DFT results

| Compound | Case | Method | Remark | N_s↑ − N_s↓ in the atom's PAW sphere [electrons] |
|---|---|---|---|---|
| InGaZnO₄ in the amorphous phase | H atom (neighbours Zn at 1.98 Å (which has 4 O); nearest O at 2.37 and 2.39 Å) with the most spin in its sphere at interstitial H (charge 0; as H on metal; nearest metals Zn at 2.0 Å, Ga at 2.3 Å, Ga at 2.5 Å, Zn at 2.6 Å and Zn at 2.7 Å) | r2SCAN | a learned potential made the glass; the structure isn't a minimum in HSE06; this form is never the stable one in HSE06 | 0.294 |